{"formula": "B2LaRu2(111)", "sg": "Fddd", "case": "La-terminated, with B beneath", "xc": "r2SCAN meta-GGA", "specific surface energy [J/m^2]": 1.62}
{"formula": "Zr3(AsO4)4(O2)2", "sg": "P-1", "case": "(010) surface, ending in O over O and O, from the bulk band edges", "xc": "r2SCAN meta-GGA", "CBM depth below vacuum [eV]": 7.01}
{"formula": "AgCd2GaS4(001)", "sg": "I-42m", "case": "terminated by half a layer of Cd, with 2 S beneath", "xc": "r2SCAN meta-GGA", "theoretical surface band gap [eV]": 1.45}
{"formula": "Al2AsSb(101)", "sg": "I-42d", "case": "terminated by half a layer of Al, with As beneath, from the bulk band edges", "xc": "HSE06 hybrid DFT", "CBM depth below vacuum [eV]": 4.21}
{"formula": "O3PbZr", "sg": "Amm2", "case": "oxygen monovacancy (VO), on the 4e position, fractional coordinates 0.5, 0.23, 0.15", "xc": "r2SCAN with HSE06 band edges", "remark": "further charges may be stable; By its imaginary polar vibration the perfect crystal would distort at 0 K, and these numbers are for the undistorted form", "(2+/0) defect level above the top of the valence band [eV]": 2.83, "(2+/0) defect level below the bottom of the conduction band [eV]": 0.86, "(0/2-) defect level above the top of the valence band [eV]": 3.48, "(0/2-) defect level below the bottom of the conduction band [eV]": 0.21}
{"formula": "Ti2GeSi3", "sg": "C2221", "case": "Si migration by the interstitial mechanism, path: the easiest that leads in all three directions", "xc": "r2SCAN on a learned potential's paths", "energy barrier for 3D migration [eV]": 0.37}
{"formula": "CaF6Sn", "sg": "Fm-3m", "case": "fluorine monovacancy (VF)", "xc": "DD-RSH-CAM", "(1+/0) defect level above the top of the valence band [eV]": 9.13, "(1+/0) defect level below the bottom of the conduction band [eV]": 4.36, "(0/1-) defect level above the top of the valence band [eV]": 10.37, "(0/1-) defect level below the bottom of the conduction band [eV]": 3.12}
{"formula": "zinc-blende TeZn", "case": "hafnium substituting for zinc (HfZn)", "xc": "HSE06 hybrid DFT", "zero-phonon line for electron capture in charge state +2 [eV]": 1.32, "lattice relaxation energy for electron capture by the +2 charge state [eV]": 0.18, "⟨ħω⟩ (e⁻ capture, initial q = +2) [meV]": 20, "Huang–Rhys factor (lower bound) for electron capture in the +2 charge state": 8.8, "classical ΔEb for nonradiative electron capture at charge +2 [eV]": 1.81, "photoluminescence peak energy for radiative recombination of a conduction-band electron with the defect in charge state +2 [eV]": 1.14}